Calculated properties

Within r2SCAN, the bcc Mo Σ11 (332)[1-10] symmetric tilt grain boundary containing Cu (solute on the Mo site 0.7 Å away from the interface plane, boundary area of 0.93 nm² per solute atom) (remark: this method missed its lab check) is found to have a solute binding energy relative to a substitutional site in bulk Mo, negative if bound of -1.10 eV.